Relaxed structures from a DFT study of these cases:
- an O vacancy with added 2 F near the interface of HfSiO4 on Si(001)
- an O vacancy near the interface of HfSiO4 on Si(001)

They can include metastable forms and reference structures, such as a clean host or a free molecule. Learned potentials proposed many of the starting structures, and made any amorphous part.

A periodic cell (F2H4Hf19O87Si123), relaxed in r2SCAN:
235
Lattice="10.8885 0 0 0 10.8885 0 -1.2979 0.0441 32.6726" pbc="T T T"
O 9.213 1.433 0.135
O 1.162 3.944 0.059
O 3.553 6.817 0.052
Si 0.223 5.243 0.441
Si 4.795 5.784 0.427
Si 5.606 10.261 0.463
Si 8.079 2.513 0.623
Si 7.401 8.659 0.627
Si 10.324 0.356 0.674
Si 2.24 2.895 0.742
Si 2.528 7.935 0.727
Si 9.293 4.2 1.718
Si 6.449 1.26 1.76
Si 6.409 6.886 1.791
Si 3.805 4.164 1.892
Si 3.811 9.542 1.854
Si 9.159 9.582 1.873
Si 1.002 1.425 2.039
Si 1.068 6.741 2.053
Si 5.145 2.697 3.141
Si 7.842 5.496 3.075
Si 2.421 0.005 3.221
Si 10.515 8.182 3.213
Si 7.818 0.038 3.269
Si 10.534 2.86 3.278
Si 5.083 8.161 3.28
Si 2.462 5.438 3.376
Si 6.51 4.1 4.487
Si 9.137 6.83 4.549
Si 3.755 1.398 4.564
Si 9.174 1.442 4.591
Si 1.029 9.538 4.56
Si 6.454 9.549 4.611
Si 1.029 4.117 4.676
Si 3.771 6.841 4.689
Si 5.088 0.035 5.947
Si 10.556 0.045 5.904
Si 7.818 2.781 5.942
Si 5.16 5.438 5.931
Si 10.513 5.503 5.946
Si 2.387 2.719 5.969
Si 2.365 8.208 5.974
Si 7.808 8.178 5.952
Si 1.01 1.37 7.324
Si 6.452 1.407 7.287
Si 3.758 4.106 7.285
Si 9.172 4.13 7.32
Si 6.466 6.813 7.333
Si 0.983 6.856 7.304
Si 3.723 9.575 7.329
Si 9.188 9.566 7.266
Si 7.811 0.024 8.62
Si 2.359 5.472 8.612
Si 2.361 0.029 8.705
Si 5.102 2.758 8.655
Si 10.53 2.751 8.666
Si 7.82 5.469 8.708
Si 5.079 8.186 8.672
Si 10.531 8.226 8.657
Si 3.746 1.415 10.018
Si 9.136 1.383 10.002
Si 1.026 4.123 10.005
Si 3.675 6.826 10.005
Si 9.184 6.868 10.022
Si 6.462 9.562 10.011
Si 6.433 4.104 10.055
Si 0.984 9.557 10.059
Si -0.405 0.044 11.378
Si 5.1 0.048 11.363
Si 7.771 2.701 11.402
Si 2.405 2.787 11.372
Si -0.336 5.499 11.35
Si 5.023 5.472 11.367
Si 2.34 8.176 11.407
Si 7.811 8.202 11.389
Si 9.168 4.119 12.641
Si 1.011 1.419 12.652
Si 6.382 6.84 12.683
Si 3.744 9.57 12.695
Si 6.396 1.364 12.83
Si 3.728 4.125 12.818
Si 0.982 6.82 12.799
Si 9.133 9.586 12.779
Si 7.68 5.365 13.945
Si 2.333 0.026 13.991
Si -0.296 2.828 13.975
Si -0.418 8.195 14.121
Si 5.113 8.261 14.086
Si 5.044 2.735 14.229
Si 2.383 5.506 14.193
Si 7.746 10.88 14.206
Si 8.872 6.854 15.247
Si 9.222 1.474 15.271
Si 1.046 9.559 15.408
Si 3.558 1.357 15.489
Si 0.991 4.135 15.513
Si 3.81 6.907 15.479
Si 6.482 4.074 15.563
Si 6.412 9.497 15.686
Si 10.125 5.368 16.442
Si -0.237 0.214 16.585
Si 5.527 5.894 16.7
Si 8.247 2.968 16.784
Si 2.642 8.475 16.794
Si 4.755 10.75 16.844
Si 1.945 2.439 16.889
Si 7.239 7.549 16.88
O 9.202 4.267 17.207
O 0.781 1.314 17.32
F -0.48 6.637 17.513
O 3.691 9.611 17.572
H 9.859 10.378 17.609
O 5.318 0.767 18.102
O 8.173 2.064 18.109
H 5.109 5.53 18.075
O 1.936 7.821 18.081
O 2.445 2.828 18.37
F 1.121 5.161 18.495
O 7.654 7.534 18.474
Hf 0.714 6.873 19.325
Si 4.832 1.024 19.619
O 3.216 0.66 19.708
O -0.279 0.399 19.815
O 10.068 8.433 19.778
Hf 8.896 1.681 19.93
Hf 1.566 2.077 20.017
O 9.802 5.785 19.997
O 4.218 7.728 20.056
Hf 3.347 9.471 20.08
O 5.15 2.479 20.21
O -0.117 3.177 20.164
O 1.423 9.313 20.178
O 7.568 0.352 20.282
O 4.336 5.06 20.256
Hf 8.333 7.282 20.327
Si -0.116 9.773 20.44
O 8.329 3.561 20.5
O 5.272 10.569 20.51
Si 9.722 4.312 20.745
O 2.009 6.427 20.677
Si 3.624 6.411 20.819
Si 4.288 3.631 21.012
O 2.748 3.174 21.106
O 7.703 8.98 21.268
Si 6.713 10.351 21.447
O 7.115 6.231 21.665
O 1.45 0.945 21.919
O -0.46 9.832 22.024
O 9.393 1.601 22.093
O 3.25 9.768 22.138
O -0.867 4.677 22.305
O 9.389 7.322 22.327
O 3.925 6.578 22.377
O 4.973 3.877 22.496
O 5.835 9.224 22.6
O 6.979 0.57 22.65
Si 2.725 0.319 22.77
O 3.898 1.37 22.934
Si 8.09 1.665 23.12
Si 9.753 6.002 23.209
Hf 7.481 7.983 23.19
Hf -0.131 0.341 23.287
Hf 6.623 5.049 23.325
O 7.411 3.109 23.381
Hf 4.293 8.194 23.429
O 8.344 5.883 24.049
O 5.895 6.994 24.004
O 2.209 7.979 24.035
O 0.151 6.168 24.149
O 1.904 10.915 24.143
Hf 4.644 2.697 24.214
O 8.975 0.987 24.348
O 7.938 9.16 24.633
Si 1.436 6.809 24.868
O 5.718 1.293 25.028
O -0.174 9.991 24.953
O 5.674 4.393 25.168
O 2.524 5.649 25.212
O 4.045 9.266 25.214
O 3.072 3.1 25.342
Hf 1.798 9.429 25.738
Hf 8.931 10.328 25.803
Si 2.579 4.377 26.212
O 1.03 7.663 26.186
Si 5.962 1.111 26.592
Si 4.58 9.309 26.745
O 7.497 0.682 26.915
O -1.006 1.182 26.948
O 1.113 4.277 26.926
O 5.708 8.206 27.104
O 5.101 10.771 27.145
Hf 5.754 4.446 27.216
O 1.238 10.616 27.232
O 5.694 2.518 27.301
O 9.01 9.161 27.404
O 3.629 4.607 27.456
O 3.204 9.109 27.556
O 7.665 4.744 27.745
Si 0.251 0.778 27.824
O 1.17 2.02 28.398
Hf 8.445 1.11 28.677
O 5.213 6.165 28.65
Si 5.836 7.668 28.655
Hf 0.634 4.106 28.772
O 9.602 3.218 28.884
Si 8.506 8.897 28.907
Si 8.682 4.612 28.995
O 7.419 7.684 29.032
O 3.562 0.853 29.094
O -0.887 5.621 29.063
O -0.558 0.309 29.184
O 5.285 3.826 29.534
O 7.875 10.278 29.459
Si 2.333 1.707 29.598
O 1.65 5.731 29.629
O 4.938 8.578 29.623
Hf 3.706 5.056 29.696
Hf 3.37 9.782 29.686
O 7.204 2.081 29.783
O -1.051 8.52 29.82
O 2.431 3.322 29.902
O 1.636 8.783 29.95
O 7.757 4.553 30.338
Si 6.574 3.406 30.424
Hf 0.208 7.029 30.404
O 1.584 0.691 30.627
Hf 0.207 10.117 30.755
O 3.975 5.401 31.591
O 3.84 10.272 31.583
O -0.946 6.119 31.714
O 6.105 3.2 31.948
H 6.52 8.303 31.928
O -1.06 10.811 32.033
O 0.386 8.449 32.068
H 1.648 2.233 32.328

A periodic cell (F2H4Hf19O87Si123), relaxed in HSE06:
235
Lattice="10.8885 0 0 0 10.8885 0 -1.2979 0.0441 32.6726" pbc="T T T"
O 1.218 3.931 0.096
O 3.615 6.815 0.106
O 9.267 1.421 0.162
Si 4.841 5.765 0.443
Si 5.636 10.237 0.449
Si 0.264 5.215 0.473
Si 8.125 2.493 0.639
Si 7.444 8.648 0.639
Si 10.365 0.339 0.712
Si 2.561 7.92 0.728
Si 2.295 2.877 0.764
Si 9.348 4.171 1.745
Si 6.501 1.226 1.769
Si 6.472 6.862 1.8
Si 3.866 4.142 1.911
Si 3.859 9.519 1.861
Si 9.202 9.562 1.9
Si 1.061 1.404 2.061
Si 1.121 6.72 2.069
Si 7.912 5.481 3.096
Si 5.215 2.675 3.154
Si 10.577 8.164 3.232
Si 2.492 10.876 3.239
Si 7.872 0.018 3.288
Si 10.6 2.838 3.3
Si 5.146 8.14 3.282
Si 2.528 5.421 3.389
Si 6.59 4.073 4.5
Si 3.835 1.374 4.582
Si 9.248 1.412 4.606
Si 9.218 6.804 4.575
Si 1.107 9.512 4.574
Si 6.523 9.518 4.624
Si 1.108 4.09 4.689
Si 3.849 6.815 4.7
Si 10.64 0.02 5.917
Si 5.246 5.415 5.941
Si 5.174 0.011 5.963
Si 2.472 2.698 5.984
Si 7.905 2.756 5.956
Si 10.607 5.475 5.966
Si 2.452 8.184 5.988
Si 7.89 8.156 5.967
Si 1.105 1.34 7.334
Si 6.55 1.376 7.303
Si 3.855 4.079 7.298
Si 9.272 4.095 7.334
Si 1.091 6.819 7.323
Si 6.561 6.782 7.345
Si 3.82 9.543 7.343
Si 9.282 9.537 7.279
Si 2.484 5.45 8.642
Si 7.917 10.888 8.639
Si -0.253 2.719 8.683
Si 5.204 2.733 8.664
Si 7.926 5.439 8.714
Si -0.258 8.186 8.659
Si 5.187 8.16 8.687
Si 2.463 10.888 8.711
Si 9.254 1.346 10.028
Si 3.859 1.38 10.022
Si 1.142 4.091 10.012
Si 3.82 6.796 10.047
Si 9.293 6.829 10.034
Si 1.1 9.503 10.049
Si 6.58 9.526 10.028
Si 6.549 4.072 10.06
Si 5.218 0.016 11.368
Si 7.886 2.681 11.411
Si 2.529 2.758 11.373
Si -0.212 5.468 11.355
Si 5.201 5.455 11.412
Si 2.461 8.148 11.421
Si 7.931 8.163 11.409
Si -0.28 10.858 11.372
Si 1.148 1.341 12.614
Si 9.284 4.102 12.647
Si 3.869 9.54 12.706
Si 6.524 1.329 12.829
Si 3.875 4.099 12.805
Si 1.107 6.786 12.807
Si 6.567 6.81 12.778
Si 9.276 9.512 12.797
Si -0.206 2.714 13.886
Si 2.478 10.9 14.004
Si 7.946 5.394 14.075
Si 5.22 8.234 14.117
Si 5.191 2.725 14.217
Si 2.524 5.467 14.17
Si -0.264 8.141 14.175
Si 7.88 10.823 14.181
Si 9.346 1.402 15.255
Si 1.138 3.967 15.338
Si 1.195 9.538 15.413
Si 3.718 1.358 15.488
Si 6.641 4.053 15.544
Si 9.196 6.799 15.521
Si 3.919 6.861 15.517
Si 6.561 9.472 15.673
Si -0.442 5.127 16.531
Si -0.099 0.177 16.585
Si 5.674 5.853 16.689
Si 8.345 2.881 16.753
Si 2.811 8.508 16.812
Si 4.944 10.788 16.825
Si 2.059 2.412 16.864
Si 7.364 7.529 16.889
O 9.399 4.082 17.189
O 0.93 1.265 17.324
F -0.246 7.924 17.459
O 3.894 9.643 17.516
H 10.001 10.387 17.629
F 0.504 5.597 17.839
O 5.351 0.831 18.115
O 8.167 2.008 18.083
H 5.274 5.496 18.073
O 2.366 2.984 18.341
O 2.242 8.096 18.281
O 7.593 7.579 18.506
Hf 0.494 7.362 19.203
O 3.122 0.671 19.602
Si 4.747 1.038 19.598
O -0.38 0.525 19.85
O 9.785 5.97 19.914
O 9.834 8.632 19.89
Hf 3.197 9.429 19.868
Hf 8.778 1.782 19.964
Hf 1.486 2.138 19.966
O -0.133 3.324 20.11
O 1.206 9.294 20.15
O 5.034 2.5 20.198
O 4.227 5.101 20.243
O 4.146 7.778 20.224
O 7.439 0.463 20.337
O 1.85 6.407 20.284
O 8.316 3.72 20.388
Hf 8.196 7.345 20.374
Si -0.267 9.924 20.518
O 5.151 10.579 20.479
Si 9.708 4.475 20.649
Si 3.398 6.414 20.754
Si 4.188 3.669 20.988
O 2.657 3.203 21.085
O 7.528 9.037 21.283
Si 6.562 10.407 21.461
O 7.01 6.268 21.66
O 1.353 1.004 21.877
O 3.077 9.783 22.019
O 9.286 1.7 22.111
O -0.574 9.954 22.092
O 9.932 4.822 22.224
O 3.488 6.555 22.345
O 9.227 7.417 22.36
O 4.867 3.909 22.474
O 5.667 9.284 22.62
Si 2.623 0.327 22.694
O 6.881 0.582 22.689
O 3.805 1.364 22.906
Si 7.98 1.694 23.132
Si 9.613 6.08 23.201
Hf 7.276 8.044 23.196
Hf -0.203 0.462 23.334
Hf 6.516 5.068 23.311
Hf 4.055 8.197 23.294
O 7.288 3.131 23.353
O 5.672 6.981 23.867
O 8.212 5.907 24.04
O 2.021 8.022 24.024
O 1.818 0.052 24.089
Hf 4.539 2.708 24.174
O -0.008 6.208 24.17
O 8.875 1.035 24.361
O 7.81 9.151 24.674
Si 1.284 6.843 24.879
O 5.641 1.35 25.017
O -0.265 10.078 24.956
O 5.594 4.401 25.156
O 2.381 5.697 25.229
O 3.922 9.201 25.156
O 2.982 3.155 25.303
Hf 1.703 9.455 25.715
Hf 8.825 10.342 25.797
Si 2.498 4.411 26.203
O 0.902 7.712 26.19
Si 5.876 1.116 26.573
Si 4.487 9.277 26.677
O 7.408 0.69 26.92
O 1.051 4.269 26.94
O 9.797 1.184 26.972
O 5.026 10.741 27.047
O 5.608 8.172 27.057
Hf 5.689 4.433 27.197
O 1.168 10.644 27.216
O 5.599 2.508 27.308
O 3.568 4.622 27.436
O 8.96 9.204 27.414
O 3.127 9.125 27.52
O 7.606 4.719 27.731
Si 0.175 0.779 27.833
O 1.102 2.014 28.409
O 5.167 6.145 28.635
Si 5.768 7.657 28.61
Hf 8.377 1.098 28.682
Hf 0.575 4.093 28.781
O 9.545 3.211 28.884
Si 8.449 8.901 28.906
Si 8.623 4.599 28.979
O 7.352 7.697 28.979
O 3.516 0.846 29.067
O -0.945 5.607 29.062
O -0.617 0.307 29.199
O 7.819 10.27 29.479
Si 2.288 1.693 29.578
O 5.234 3.815 29.567
O 1.594 5.71 29.648
O 4.874 8.562 29.58
Hf 3.664 5.04 29.704
Hf 3.327 9.782 29.673
O 7.156 2.083 29.79
O -1.114 8.504 29.827
O 2.388 3.305 29.887
O 1.592 8.78 29.924
O 7.706 4.559 30.323
Si 6.538 3.406 30.438
Hf 0.15 7.007 30.399
O 1.563 0.658 30.605
Hf 0.176 10.091 30.742
O 3.964 5.383 31.593
O 3.848 10.255 31.575
O -0.946 6.081 31.738
H 6.579 8.289 31.947
O 6.134 3.191 31.979
O 0.415 8.405 32.059
O -1.03 10.769 32.08
H 1.69 2.219 32.338
